{"compound": "monoclinic Bi2Sn2Ni3", "space_group": "Cm", "method": "GGA-PBEsol", "formation enthalpy [eV/atom]": -0.14}
{"compound": "rhombohedral Zr2ZnMgO6", "space_group": "R3", "method": "GGA-PBE", "volume [Å³/atom]": 11.9}
{"compound": "monoclinic VHfO4", "space_group": "P21", "system": "spins alternating (010) planes", "method": "GGA-PBEsol", "total magnetic moment per atom [μB/atom]": 0.06}
{"compound": "HfTiC2", "space_group": "P4/mmm", "method": "MACE-MPA-0 (machine-learned potential)", "formation enthalpy [eV/atom]": -0.89}
{"compound": "CsNaI2", "space_group": "P-3m1", "method": "GGA-PBE", "hole effective mass (harmonic mean over directions) [m₀]": 1.045, "GH [GPa]": 4.96, "Hill Young's modulus EH [GPa]": 12.93, "elastic tensor component C11 [GPa]": 15.98, "elastic tensor component C12 [GPa]": 7.51}
{"compound": "hexagonal Si3Sb4", "space_group": "P63/m", "system": "+1.5% uniaxial strain along [1-100]", "method": "GGA-PBEsol", "volume [Å³/atom]": 31.6}
{"compound": "cubic magnesium bismuthide", "space_group": "Pn-3m", "method": "GGA-PBE", "computed band gap [eV]": 0.00, "experimental value": "Mg3Bi2 (amorphous): optical gap 0.26 eV (film, 85 K, as deposited, unannealed, optical absorption)"}
{"compound": "rhombohedral AsSb3Se2Te4", "space_group": "R3m", "method": "PET-OMat-S+D3(BJ) (machine-learned potential)", "incompressibility [GPa]": 35}
{"compound": "monoclinic Pb2TeSeO6", "space_group": "Pm", "system": "-2% uniaxial strain along [010]", "method": "SevenNet-l3i5 (machine-learned potential)", "volume [Å³/atom]": 17.4}
{"compound": "tetragonal BeTeO4", "space_group": "I-4", "system": "+5.4% shear strain between [100] and [001]", "method": "DFT-LDA", "computed band gap [eV]": 2.79}
{"compound": "trigonal Al4Ga2PAs5", "space_group": "P3m1", "system": "+2.4% shear strain between [0001] and [1-100]", "method": "GGA-PBEsol", "mean distance to the closest neighbouring atom [angstrom]": 2.428, "shortest P–X distance (X in the first shell) [angstrom]": 2.381, "maximum first-shell bond length around phosphorus [angstrom]": 2.414}
{"compound": "orthorhombic CoTlCsO2", "space_group": "Cccm", "method": "PBE+U", "total magnetic moment per atom [μB/atom]": 0.00}
{"compound": "SnSiO4", "space_group": "I41md", "method": "GGA-PBEsol", "formation enthalpy [eV/atom]": -2.13}
{"compound": "hexagonal lanthanum oxide", "space_group": "P-3m1", "method": "GGA-PBE", "unit-cell parameter a [angstrom]": 3.938, "c lattice constant [angstrom]": 6.182, "density [g cm⁻³]": 6.517, "mean distance to the closest neighbouring atom [angstrom]": 2.443, "experimental value": "a = 3.937, c = 6.13 Å (hexagonal), density 6.58 g/cm³"}
{"compound": "Mg2ZnO3", "space_group": "P-3m1", "system": "+0.8% uniaxial strain along [0001]", "method": "r2SCAN+D4", "εs": 13.5}
{"compound": "Pt", "space_group": "Fm-3m", "method": "GGA-PBE", "density of states N(E) averaged over approximately EF ± 0.2 eV [states/eV per atom]": 1.875, "mean Fermi velocity ⟨vF⟩ [10⁵ m/s]": 4.117, "GH [GPa]": 53.40, "Hill Young's modulus EH [GPa]": 149.6, "elastic tensor component C11 [GPa]": 307.4, "elastic tensor component C12 [GPa]": 220.9, "experimental value": "shear modulus 61 GPa (fcc, commercial purity), Young's modulus 170 GPa (polycrystal, wire), C11 347 GPa (cubic, single crystal, 298 K), C12 251 GPa (fcc)"}
{"compound": "rhombohedral SnSiGe2", "space_group": "R-3m", "method": "AM05", "density of states N(E) averaged over approximately EF ± 0.2 eV [states/eV per atom]": 0.203}
{"compound": "monoclinic Zr2CN", "space_group": "C2/m", "method": "PW91", "density of states N(E) averaged over approximately EF ± 0.2 eV [states/eV per atom]": 0.264}
{"compound": "YInSi2O7", "space_group": "C2", "method": "SevenNet-l3i5 (machine-learned potential)", "minimum optical phonon frequency ω_min at the Γ point (imaginary modes negative) [cm⁻¹]": 102.6}
{"compound": "rhombohedral V2Hf3CN4", "space_group": "R3m", "method": "TPSS", "remark": "doubtful: it includes the strain energy of another functional's geometry", "formation enthalpy [eV/atom]": -1.35}
{"compound": "rhombohedral Cd3PbTe4", "space_group": "R3m", "method": "DFT-LDA", "CBM effective mass [m₀]": 0.15}
{"compound": "monoclinic PbSi5Ge5C", "space_group": "Cm", "method": "PET-OMAD-S (machine-learned potential)", "volume [Å³/atom]": 20.5}
{"compound": "tetragonal Co2RbCsF8", "space_group": "P4/nmm", "method": "r2SCAN meta-GGA", "max. atomic spin moment ms [μB]": 3.190}
{"compound": "trigonal CuCo2", "space_group": "P-3m1", "method": "PET-OMat-S (machine-learned potential)", "volume [Å³/atom]": 11.2}
{"compound": "orthorhombic GeSiO4", "space_group": "Cmmm", "system": "+3% biaxial strain in the (001) plane", "method": "GW (G₀W₀@PBEsol)", "computed min. direct gap [eV]": 5.132}
{"compound": "tetragonal LaLiSb2O7", "space_group": "I-4m2", "system": "-4.5% biaxial strain in the (001) plane", "method": "DFT-LDA", "remark": "doubtful", "strain energy per atom [meV atom⁻¹]": 27.73}
{"compound": "monoclinic PtIrTi2Si4", "space_group": "Pm", "system": "+3% biaxial strain in the (100) plane, other dimensions held", "method": "DFT-LDA", "computed band gap [eV]": 0.00}
{"compound": "CoPt2Cu", "space_group": "P-6m2", "method": "GGA-PBEsol", "volume [Å³/atom]": 13.2}
{"compound": "tetragonal GeSnO2", "space_group": "P4/nmm", "method": "rev-vdW-DF2", "CBM effective mass [m₀]": 0.29}
{"compound": "monoclinic PtTaSe4", "space_group": "C2/c", "method": "LAK", "density of states N(E) averaged over approximately EF ± 0.4 eV [states/eV per atom]": 0.486}
{"compound": "cubic SnInLi2", "space_group": "Fm-3m", "method": "PET-OMAD-S (machine-learned potential)", "minimum optical phonon frequency ω_min at the Γ point (imaginary modes negative) [cm⁻¹]": 81.96}
{"compound": "Nb3Mo3AgAl", "space_group": "Pmm2", "system": "+2.4% uniaxial strain along [010]", "method": "r2SCAN meta-GGA", "maximum first-shell bond length around molybdenum [angstrom]": 3.165, "strain averaged over the two transverse directions [%]": -0.583}